Q: What does DFT (r2SCAN) give for Ca2Ga4Pd3 (Fmmm)?
A: The N(EF) is 0.41 per eV per atom.

Q: What does DFT (r2SCAN) give for BaC2CsO6 (C2/c)?
A: The N(EF) is 0.54 per eV per atom.

Task: estimate the DFT (r2SCAN) result for Ca2Ni3PdSb4 (P-4m2).
Answer: N(EF) 0.51 per eV per atom

Task: estimate the r2SCAN+rVV10 result for Ag2Te3 (R-3m).
Answer: N(EF) 0.53 per eV per atom

Task: estimate the DFT (r2SCAN) result for Al3HfNiRh2Zr2 (Amm2).
Answer: N(EF) 0.49 per eV per atom

Q: What does DFT (r2SCAN) give for FeRh2Zn (P4/mmm)?
A: The N(EF) is 0.35 per eV per atom.

Q: What does DFT (r2SCAN) give for Ag2CuLa8 (C2/m)?
A: The N(EF) is 0.91 per eV per atom.

Q: What does DFT (r2SCAN) give for AgAu3Pd2 (P4/mmm)?
A: The N(EF) is 0.40 per eV per atom.